First-principles data

O<sub>6</sub>PoPu<sub>2</sub> [No. 164] by r2SCAN shifted to the HSE06 gap => refractive index at long wavelengths 2.40, electronic permittivity 5.76, refractive index at 589 nm 2.51, birefringence at long wavelengths 0.114, birefringence at 589 nm 0.152, Abbe number 15
LiUSnS4 [Imma] by r2SCAN+rVV10 => site moments (U) 1.68 μB